Pd₃RuP₅ [P6₃/mmc, #194] was studied in r2SCAN+rVV10, where its net spin moment equals 0.00 Bohr magnetons per atom. Within r²SCAN, AlMn₄Ti₄ [P3m1, #156] is found to have a maximum local magnetic moment of 3.05 μB, a magnetization of 0.00 T, an absolute DOS spin polarization at E_F of 0.00 % and a lowest energy among non-FM spin configurations, referenced to FM of -8 meV per magnetic atom. Al₂Mn₂Y [I4/mmm, #139] was studied in r²SCAN, where its E_f equals -0.29 eV/atom. Within r²SCAN, PtCo₄ [I4/m, #87] is found to have a bulk modulus B of 206 GPa. MoYb₂N₄ [Fddd, #70] was studied in r²SCAN (remark: the magnetic order is undecided), where its net spin moment equals 0.00 Bohr magnetons per atom. Within r²SCAN, BaMn3S4 [P2/c] is found to have a maximum local magnetic moment of 4.02 μB and a magnetization of 0.00 T. Within r²SCAN, MoIn₂O₅ [P2₁/c, #14] is found to have a crystal density of 7.03 g/cm³, an E_compound − E_competing phases of 56 meV atom⁻¹, a crystal binding energy relative to isolated atoms of 4.97 eV/atom and a Fermi-level density of states of 0.07 per eV per atom. Within r²SCAN, Zr₃BaO₄N₂ [Cm, #8] is found to have a crystal density of 4.75 g/cm³ and a crystal binding energy relative to isolated atoms of 6.83 eV/atom.